First-principles data

[GGA-PBEsol] Co3Ru (space group #123), at the lattice parameters of FeCo3: mean nearest-neighbour (NN) spacing = 2.398 Å, mean Ru-site bond distance (CN = 8) = 2.489 Å